a-SiO2 terminated by OH at an areal density of 4.1 nm⁻², band of the O-H stretch of hydrogen-bonded OH bonded to Si (one mode per cell) at the reacting site before the step O-H* + (O)2HfCl2* → (O)3HfCl* + HCl (earlier: HfCl4 binds at O-H and loses Cl as HCl, then the grafted group loses Cl as HCl to another O-H), 1.5 nm² cell; r²SCAN+rVV10 (remark: one small patch, and a learned potential made the glass); d_avg of the bonds involved in the stretching mode: 0.969 Å; Cartesian interatomic force constant along the bond: 44.7 eV/Å²; length of the H···Cl hydrogen bond: 2.13 Å